r2SCAN ΔSCF run on amorphous In-Ga-Zn oxide (In:Ga:Zn = 3:1:2), O atom (neighbours Zn at 1.87 Å (which has 4 O), Zn at 1.93 Å (4 O), Zn at 1.93 Å (4 O), In at 2.29 Å (4 O); 2.53 Å from the defect) at an O vacancy with one H 2.8 Å away (charge -1; as H on metal; the missing O was bonded to 1 In, 1 Ga and 2 Zn; the metals nearest to the vacant site are Ga at 1.5 Å, In at 1.8 Å, Zn at 2.7 Å, Zn at 2.9 Å and Zn at 3.0 Å) (remark: not checked against measurements; a learned potential made the glass; it may ionize in a larger cell; metals trap two of the electrons, and in HSE06 such forms are almost never as stable as charge +1; without the cell's charged background, about 0.2 eV higher per unit of positive charge) finished: core-level O 1s binding-energy shift (relative to its element's mean in the defect-free film) = -0.40 eV
HSE06 ΔSCF on r2SCAN geometries run on amorphous In-Ga-Zn oxide (In:Ga:Zn = 3:2:1), O atom (neighbours Ga at 1.90 Å (which has 4 O), Ga at 1.95 Å (5 O), In at 2.07 Å (6 O)), defect-free, quenched sample 3 (remark: not checked against measurements; a learned potential made the glass) finished: core-level O 1s binding-energy shift (relative to its element's mean in the defect-free film) = -0.45 eV
r2SCAN ΔSCF run on amorphous In-Zn oxide (In:Zn = 1:3), O atom (neighbours Zn at 1.92 Å (which has 4 O), Zn at 1.93 Å (4 O), In at 2.06 Å (5 O), Zn at 2.32 Å (4 O); 3.52 Å from the defect) at an O vacancy (charge +2; the missing O was bonded to 2 In and 1 Zn; nearest metals In at 2.4 Å, In at 2.4 Å, Zn at 2.7 Å, Zn at 3.0 Å and Zn at 3.4 Å) (remark: not checked against measurements; a learned potential made the glass; without the cell's charged background, about 0.2 eV higher per unit of positive charge) finished: core-level O 1s binding-energy shift (relative to its element's mean in the defect-free film) = 0.03 eV
r2SCAN ΔSCF run on amorphous In-Ga mixed oxide with a molar In-to-Ga ratio of 1:2, O atom (of a hydroxyl; neighbours Ga at 1.90 Å (which has 4 O), Ga at 2.15 Å (6 O), In at 2.59 Å (5 O); H at 0.986 Å; 0.99 Å from the defect) at interstitial H (charge +1; as a hydroxyl; nearest metals Ga at 2.3 Å, Ga at 2.7 Å, In at 2.7 Å, Ga at 2.8 Å and Ga at 2.9 Å) (remark: a learned potential made the glass; includes a lasting rearrangement of the glass; without the cell's charged background, about 0.2 eV higher per unit of positive charge) finished: core-level O 1s binding-energy shift (relative to its element's mean in the defect-free film) = 1.20 eV
HSE06 ΔSCF on r2SCAN+rVV10 geometries run on β-Si3N4(0001) with 6.0 NH2 and 6.0 NH per nm², O atom (in a molecule with no bond to the surface; bonded to H and C; accepting an H bond from N, donating an H bond to N) of intact adsorbed tBuCOOH, coverage 0.67 per nm² (remark: not checked against measurements) finished: core-level O 1s binding-energy shift (relative to O bonded to H and C in gaseous tBuCOOH) = -3.23 eV
HSE06 ΔSCF on r2SCAN+rVV10 geometries run on bare monoclinic-phase HfO2 (-111) substrate, O atom (in C2F3O2; bonded to C, and to Hf of the surface; one of 2 alike) of reacted CF3COOH (split into C2F3O2 (on Hf) and H (on O)), adsorbed at an areal density of 0.76/nm² (remark: not checked against measurements; other products may be lower) finished: core-level O 1s binding-energy shift (relative to O bonded to C in gaseous CF3COOH) = -1.79 eV
r2SCAN ΔSCF on HSE06 geometries run on bilayer of a-Al2O3 on top of a-InGaZn4O7, O atom (bonded to 3 Al at 1.81 to 1.87 Å; 2.6 Å from the defect's centre; 1.5 Å into the amorphous Al2O3 from the interface) at an O vacancy with added F (charge +1; 1.0 Å into the amorphous InGaZn4O7 from the interface) in a stack (remark: atoms' shifts narrowly missed their lab check; one small model of the interface; includes a wider rearrangement of the stack) finished: core-level O 1s binding-energy shift (relative to the mean line inside the amorphous Al2O3 without the defect) = 0.85 eV
PBEsol ΔSCF on r2SCAN+rVV10 geometries run on bare Cu(111), O atom (bonded to C; O-C 1.17 Å; one of 6 alike) of intact adsorbed Co2(CO)8, coverage 1.14 per nm² (remark: not checked against measurements; at best metastable, as a reacted form is lower) finished: core-level O 1s binding-energy shift (relative to O bonded to C in gaseous Co2(CO)8, a weighted mean over 7 such atoms, after adding the adsorbate-free surface's work function) = -3.11 eV